Simulation summary

compound  space group  method  electron-phonon resistivity at 300 K [μΩ-cm]
cubic AlRh3  Pm-3m  DFT (PBEsol)  21